Simulation summary

An In atom (bonded to 6 O; 3.94 Å from the defect) at an O vacancy holding one H (charge +1; as H on metal; the missing O was bonded to 1 In and 3 Zn; nearest metals Zn at 1.9 Å, Zn at 2.0 Å, In at 2.0 Å, Zn at 2.8 Å and Zn at 3.3 Å) in amorphous InGaZnO4 was studied in DFT-r2SCAN (remark: such values missed their lab check, which had only other elements; a learned potential made the glass; includes a lasting rearrangement of the glass), where its QCC C_Q for In-115 equals -102 MHz and its ηQ equals 0.86.
An In atom (bonded to 5 O; 2.22 Å from the defect) at an O vacancy (charge +2; the missing O was bonded to 2 In and 2 Zn; nearest metals In at 2.0 Å, In at 2.2 Å, Zn at 2.7 Å, Zn at 3.2 Å and Zn at 3.7 Å) in amorphous 1:3:2 indium-gallium-zinc oxide was studied in LAK on r2SCAN geometries (remark: such values missed their lab check, which had only other elements; a learned potential made the glass), where its QCC C_Q for In-115 equals 340 MHz.
An In atom (bonded to 5 O at 2.07 to 2.21 Å) in amorphous 5:1:3 indium-gallium-zinc oxide (defect-free, quenched sample 4) was studied in HSE06 on r2SCAN geometries (remark: such values missed their lab check, which had only other elements; a learned potential made the glass), where its QCC C_Q for In-115 equals 172 MHz.
An In atom (neighbours O at 2.04, 2.10, 2.11 and 2.34 Å; H at 1.87 Å; nearest metal In at 3.36 Å; 1.87 Å from the defect) at interstitial H (charge -1; as H on metal; nearest metals In at 1.9 Å, In at 2.0 Å, In at 2.7 Å, In at 2.9 Å and In at 3.4 Å) in In-Zn-O in the amorphous phase (In:Zn at. ratio 5:1) was studied in DFT-r2SCAN (remark: such values missed their lab check, which had only other elements; a learned potential made the glass; usually not the lowest form at this charge; includes a lasting rearrangement of the glass), where its QCC C_Q for In-115 equals 80 MHz and its ηQ equals 0.40.
An In atom (bonded to 6 O; 3.28 Å from the defect) at interstitial H (charge -1; as H on metal; nearest metals Zn at 1.7 Å, In at 1.9 Å, Zn at 2.5 Å, Zn at 3.2 Å and In at 3.3 Å) in amorphous In-Zn oxide (In:Zn = 1:1) was studied in LAK on r2SCAN geometries (remark: such values missed their lab check, which had only other elements; a learned potential made the glass; usually not the lowest form at this charge), where its QCC C_Q for In-115 equals 146 MHz.
Within LAK on r2SCAN geometries, an In atom (bonded to 5 O; 3.62 Å from the defect) at an O vacancy (charge +2; the missing O was bonded to 4 In; nearest metals In at 2.0 Å, In at 2.3 Å, In at 2.4 Å, In at 2.4 Å and Ga at 3.3 Å) in amorphous 3:1:2 indium-gallium-zinc oxide (remark: such values missed their lab check, which had only other elements; a learned potential made the glass; includes a lasting rearrangement of the glass) is found to have a QCC C_Q for In-115 of -83 MHz.
Within LAK on r2SCAN geometries, an In atom (bonded to 5 O; 3.98 Å from the defect) at an O vacancy holding one H (charge -1; as H on metal; the missing O was bonded to 2 In and 1 Zn; nearest metals Ga at 1.1 Å, Zn at 1.8 Å, Zn at 2.0 Å, In at 3.3 Å and Zn at 3.4 Å) in amorphous 3:1:1 indium-gallium-zinc oxide (remark: such values missed their lab check, which had only other elements; a learned potential made the glass; it may ionize in a larger cell; metals trap two of the electrons, and in HSE06 such forms are almost never as stable as charge +1; the sign means little, as η is near 1) is found to have a QCC C_Q for In-115 of -215 MHz.
An In atom (bonded to 5 O; 3.20 Å from the defect) at interstitial H (charge -1; as H on metal; nearest metals In at 1.9 Å, In at 1.9 Å, Ga at 2.8 Å, Ga at 2.9 Å and In at 3.2 Å) in amorphous 4:2:3 indium-gallium-zinc oxide was studied in HSE06 on r2SCAN geometries (remark: such values missed their lab check, which had only other elements; a learned potential made the glass; usually not the lowest form at this charge), where its QCC C_Q for In-115 equals 212 MHz.
An In atom (bonded to 6 O; 2.82 Å from the defect) at interstitial H (charge -1; as a hydroxyl; nearest metals Zn at 2.5 Å, Ga at 2.5 Å, In at 2.8 Å, Zn at 2.8 Å and In at 3.0 Å) in amorphous 2:2:1 indium-gallium-zinc oxide was studied in HSE06 on r2SCAN geometries (remark: such values missed their lab check, which had only other elements; a learned potential made the glass; metals trap two of the electrons, and in HSE06 such forms are almost never as stable as charge +1), where its QCC C_Q for In-115 equals 209 MHz.
Within LAK on r2SCAN geometries, an In atom (bonded to 6 O at 2.09 to 2.25 Å) in amorphous In-Ga-Zn oxide (In:Ga:Zn = 4:1:1) (defect-free, quenched sample 1) (remark: such values missed their lab check, which had only other elements; a learned potential made the glass) is found to have a QCC C_Q for In-115 of -164 MHz.
Within HSE06 on r2SCAN geometries, an In atom (bonded to 5 O; 3.79 Å from the defect) at interstitial H (charge -1; as H on metal; nearest metals In at 1.9 Å, In at 1.9 Å, In at 2.6 Å, In at 2.6 Å and In at 3.8 Å) in In₂O₃ in the amorphous phase (remark: such values missed their lab check, which had only other elements; a learned potential made the glass; usually not the lowest form at this charge) is found to have a QCC C_Q for In-115 of -378 MHz.
An In atom (bonded to 5 O; 3.12 Å from the defect) at interstitial H (charge +1; as a hydroxyl; nearest metals In at 2.6 Å, In at 2.6 Å, Ga at 2.7 Å, In at 3.1 Å and Zn at 3.2 Å) in amorphous In-Ga-Zn oxide (In:Ga:Zn = 10:1:1) was studied in HSE06 on r2SCAN geometries (remark: such values missed their lab check, which had only other elements; a learned potential made the glass), where its QCC C_Q for In-115 equals 122 MHz.
An In atom (bonded to 6 O; 3.59 Å from the defect) at an O vacancy (charge 0; the missing O was bonded to 1 In and 3 Zn; nearest metals In at 1.5 Å, Zn at 1.8 Å, Zn at 1.9 Å, Zn at 2.6 Å and Zn at 3.0 Å) in amorphous In-Ga-Zn oxide (In:Ga:Zn = 5:1:6) was studied in LAK on r2SCAN geometries (remark: such values missed their lab check, which had only other elements; a learned potential made the glass), where its QCC C_Q for In-115 equals 238 MHz.
Within HSE06 on r2SCAN geometries, an In atom (bonded to 5 O; 3.84 Å from the defect) at an O vacancy (charge +2; the missing O was bonded to 3 In; nearest metals In at 2.2 Å, In at 2.2 Å, In at 2.8 Å, In at 3.3 Å and In at 3.6 Å) in In-Zn-O in the amorphous phase (In:Zn at. ratio 2:1) (remark: such values missed their lab check, which had only other elements; a learned potential made the glass; includes a lasting rearrangement of the glass) is found to have a QCC C_Q for In-115 of 323 MHz.
Within DFT-r2SCAN, an In atom (bonded to 5 O; 2.70 Å from the defect) at interstitial H (charge +1; as a hydroxyl; nearest metals In at 2.4 Å, Ga at 2.6 Å, In at 2.7 Å, In at 2.9 Å and Ga at 3.2 Å) in In-Ga-O in the amorphous phase (In:Ga at. ratio 3:1) (remark: such values missed their lab check, which had only other elements; a learned potential made the glass) is found to have a QCC C_Q for In-115 of -351 MHz and a ηQ of 0.25.
An In atom (bonded to 6 O; 3.75 Å from the defect) at an O vacancy holding two H (charge +2; as one H on metal and a hydroxyl; the missing O was bonded to 1 In and 3 Zn; nearest metals Zn at 2.0 Å, Zn at 2.0 Å, In at 2.1 Å, Zn at 2.4 Å and Zn at 3.6 Å) in amorphous 1:1:2 indium-gallium-zinc oxide was studied in DFT-r2SCAN (remark: such values missed their lab check, which had only other elements; a learned potential made the glass), where its QCC C_Q for In-115 equals -276 MHz and its ηQ equals 0.82.